Calculated properties

At the DFT (r2SCAN) level, Sc3Co8Ni12P6 (Fm-3m, no. 225) shows a bulk elastic modulus of 207 GPa.
At the r2SCAN+rVV10 level, InGaGe2Te (R3m, no. 160) shows a bulk elastic modulus of 37 GPa.
At the DFT (r2SCAN) level, Co7PtB (F-43m, no. 216) shows a bulk elastic modulus of 225 GPa.
At the DFT (r2SCAN) level, HfTiFe4 (F-43m, no. 216) shows a bulk elastic modulus of 151 GPa.
At the DFT (r2SCAN) level, Be2TeSe (I-42d, no. 122) shows a bulk elastic modulus of 68 GPa.
At the DFT (PBEsol) level, Sc2TiCoC3 (P4/mmm, no. 123) shows a bulk elastic modulus of 180 GPa.
According to r2SCAN+rVV10, MgZnSnSb2Te (P3m1, no. 156) has a bulk elastic modulus of 43 GPa.
At the DFT (r2SCAN) level, MnCo3Ga4 (I4/mmm, no. 139) shows a bulk elastic modulus of 132 GPa.
At the DFT (r2SCAN) level, Nb2V10Au3Hg (Fmm2, no. 42) shows a bulk elastic modulus of 155 GPa.
At the DFT (PBEsol) level, Zr2Fe2Sn (P4/mbm) shows a bulk elastic modulus of 131 GPa.
According to DFT (r2SCAN), CsSrI3 (cesium strontium iodide) (Pnma, no. 62) has a bulk elastic modulus of 13 GPa.
At the r2SCAN+U level, Na2GaMoO4 (R-3m) shows a bulk elastic modulus of 119 GPa.